Crystal  Space group  Case  Theory  Remark  Result
Ni3Ti-type HfPt₃  -  r2SCAN-optimized geometry  r2SCAN + Boltzmann transport with a constant mean free path  this method missed its lab check; a component's sign depends on the scattering that is assumed; the bands' parts of the mean Hall coefficient nearly cancel, so unequal scattering could change even its sign  ordinary weak-field Hall coefficient at 295 K (negative if electron-like) (field along a) -13.9 ×10⁻¹⁰ m³/C; ordinary weak-field Hall coefficient at 295 K (negative if electron-like) (field along c) 49.0 ×10⁻¹⁰ m³/C; ordinary weak-field Hall coefficient at 295 K (negative if electron-like) (averaged over directions) 7.05 ×10⁻¹⁰ m³/C
nickel monoboride  Cmcm  geometry optimized at the r²SCAN level, axis convention a < c < b  HSE06 + Boltzmann transport with a constant relaxation time  the same calculation in r2SCAN missed its lab check on Hall coefficients for a constant mean free path  ordinary weak-field Hall coefficient at 295 K (negative if electron-like) (field along a) 0.407 ×10⁻¹⁰ m³/C; ordinary weak-field Hall coefficient at 295 K (negative if electron-like) (field along b) 2.76 ×10⁻¹⁰ m³/C; ordinary weak-field Hall coefficient at 295 K (negative if electron-like) (field along c) 1.12 ×10⁻¹⁰ m³/C; ordinary weak-field Hall coefficient at 295 K (negative if electron-like) (averaged over directions) 1.43 ×10⁻¹⁰ m³/C